Computed values

| Compound | Symmetry | Case | Method | Remark | Result | measured |
|---|---|---|---|---|---|---|
| GaBSb2(11-20) surface | P3m1 | 7.9 Å thick layer | MACE-MPA-0 (machine-learned potential) | - | surface energy 0.3 J/m² | - |
| Zn3CdS2SeTe | Cm | - | PET-MAD-S 1.6 (machine-learned potential) | - | volume 24 Å³ per atom | - |
| TiGeSi | Fdd2 | substitutional Zr on the Ti site (Zr_Ti), 12.5% Zr substitution | DFT (r2SCAN) | - | lattice constant a 4.946 Å; lattice constant b 8.696 Å; lattice constant c 8.491 Å; mean distance from the doped site to its 10 nearest neighbours 2.800 Å; change in volume per atom 2.217 % | - |
| Ta3CN2(010) surface | Amm2 | 9.2 Å thick layer | DFT (PBEsol) | - | surface energy 3.5 J/m² | - |
| HgTe | - | (110) film, about 12 Å thick, with selenium in place of the outermost tellurium | DFT (PBE) | - | ionization potential 5.0 eV | - |
| Al3NiRu | I4mm | - | DFT (PBEsol) | - | bulk modulus 170 GPa | - |
| ThGeSe | I4/mmm | - | PET-OMat-S (machine-learned potential) | - | elastic constant C44 54.16 GPa; Poisson's ratio (Hill average) 0.236 | - |
| beta-NaFeO2-type GaLiS2(010) surface | - | 7.9 Å thick layer | PBE0@PBE | - | calculated band gap 4.8 eV | bulk GaLiS2 (Pna21): band gap 4.15 eV |
| InGa2Al3N6 | P1 | neutral N vacancy (site 1 of 6), 24-atom cell | LAK | doubtful: the moment doesn't fit the electron count, so bands are partly filled on this k-mesh | calculated widest gap near the Fermi level 1.785 eV; calculated gap between filled and empty levels 0.000 eV | - |
| CdBaPF(100) surface | P4/nmm | 8.6 Å thick layer | HSE06@PBE | - | electron affinity 2.3 eV | - |
| clinopyroxene MgGeO3 | C2/c | (001) surface, 10.3 Å film | DFT (r2SCAN) | - | ionization potential 7.0 eV | - |
| Hf2ZrCN2 | P-3m1 | (10-10) surface, 8.4 Å film | SevenNet-l3i5 (machine-learned potential) | - | surface energy 2.6 J/m² | - |
| Ta2O5(010) surface | Cmmm | 13.0 Å thick layer | SCAN | - | electron affinity 4.6 eV | Ta2O5 (phase not stated): electron affinity 3.3 eV |
| Ti2ZrHfO8 | I-4 | - | DFT (PBE) | - | volume 11 Å³ per atom | - |
| SnNbS3Se | Cm | sheet, 1 monolayer | r²SCAN+SOC | - | work function 5.6 eV | - |
| B2 NiAl | Pm-3m | - | DFT (PBEsol) | - | density of states within about 0.2 eV of the Fermi level 0.426 states/eV per atom | - |